Simulation summary

compound	space group	theory	result
UO2Br2	#62	r2SCAN shifted to the HSE06 gap + spin-orbit coupling	index of refraction for a-polarized light (589 nm) 2.20; refractive index n along [010] at λ = 589 nm 3.00; n_c(589 nm) 2.19
NdCrS3	#62	r2SCAN shifted to the HSE06 gap	index of refraction for a-polarized light (589 nm) 3.75; refractive index n along [010] at λ = 589 nm 3.94; n_c(589 nm) 3.49
Ca2BiSbO6	#146	r2SCAN shifted to the HSE06 gap	ordinary-ray index of refraction at a wavelength of 589 nm 2.15; n_c(589 nm) 2.12
AgSbH2F8	#2	r2SCAN+rVV10 shifted to the HSE06 gap	index of refraction at 27° to the a-axis for a wavelength of 589 nm 1.45; n (λ = 589 nm, E at 30° to b) 1.47; principal index of refraction at λ = 589 nm with vibration direction 29° from c 1.49
Mg3CdBr8	#166	r2SCAN+rVV10 shifted to the HSE06 gap	ordinary-ray index of refraction at a wavelength of 589 nm 1.92; n_c(589 nm) 1.88
Fr2Te5	#12	r2SCAN+rVV10 shifted to the HSE06 gap	index of refraction at 589 nm approximately perpendicular to the bc-plane 2.13; refractive index n along [010] at λ = 589 nm 4.46; principal index of refraction at λ = 589 nm with vibration direction 3° from c 4.92
CaTaBO5	#15	r2SCAN shifted to the HSE06 gap	index of refraction at 16° to the a-axis for a wavelength of 589 nm 1.98; refractive index n along [010] at λ = 589 nm 2.01; principal index of refraction at λ = 589 nm with vibration direction 41° from c 2.02
Li4Sm3DyTe8	#166	r2SCAN+rVV10 shifted to the HSE06 gap	ordinary-ray index of refraction at a wavelength of 589 nm 3.35; n_c(589 nm) 3.08
CaSn(H2PO2)6	#148	r2SCAN+rVV10 shifted to the HSE06 gap	ordinary-ray index of refraction at a wavelength of 589 nm 1.61; n_c(589 nm) 1.65
C24H32CdN4O14S2	#2	r2SCAN+rVV10 shifted to the HSE06 gap	principal index of refraction at λ = 589 nm with vibration direction 24° from c 1.55; index of refraction at 29° to the a-axis for a wavelength of 589 nm 1.81; n (λ = 589 nm, E at 47° to b) 1.94
Cs2Na2ZrTe4	#21	r2SCAN+rVV10 shifted to the HSE06 gap	index of refraction for a-polarized light (589 nm) 2.36; refractive index n along [010] at λ = 589 nm 2.43; n_c(589 nm) 2.31
Sn2AsP	#160	r2SCAN+rVV10 shifted to the HSE06 gap	ordinary-ray index of refraction at a wavelength of 589 nm 4.12; n_c(589 nm) 3.73
BiAsO3	P21/c	r2SCAN shifted to the HSE06 gap + spin-orbit coupling	principal index of refraction at λ = 589 nm with vibration direction 52° from c 2.32; index of refraction at 15° to the a-axis for a wavelength of 589 nm 2.38; refractive index n along [010] at λ = 589 nm 2.40
K2SrUCl8	#10	r2SCAN+U shifted to the HSE06 gap	index of refraction at 38° to the a-axis for a wavelength of 589 nm 1.60; refractive index n along [010] at λ = 589 nm 1.64; principal index of refraction at λ = 589 nm with vibration direction 41° from c 1.65
Rb2Pt3Se4	Fmmm	r2SCAN+rVV10 shifted to the HSE06 gap	index of refraction for a-polarized light (589 nm) 2.96; refractive index n along [010] at λ = 589 nm 3.04; n_c(589 nm) 3.36
C6H18Cl4CoN2	P-1	r2SCAN+rVV10 shifted to the HSE06 gap	index of refraction at 589 nm for light polarized almost perpendicular to the ac-plane 1.57; index of refraction at 21° to the a-axis for a wavelength of 589 nm 1.58; principal index of refraction at λ = 589 nm with vibration direction 23° from c 1.59